Simulation summary

substitutional C on the Si site near the SiO2/4H-SiC(11-20) interface (0.9 Å into the 4H-SiC from interface 1) was studied in HISS (remark: one site in one model; one charge is only metastable; the same calculation in HSE06 missed its lab check), where its transition level above valence band of 4H-SiC (+2/+1) equals -0.29 eV and its transition level above valence band of 4H-SiC (-1/-2) equals 3.92 eV.